compound & symmetry & functional & CIELAB lightness L* & color coordinate a* & CIELAB b* & metric chroma C*$_{ab}$ \\
\hline
BaSbF & #11 & r²SCAN+rVV10 & 75 & 2 & 4 & 5 \\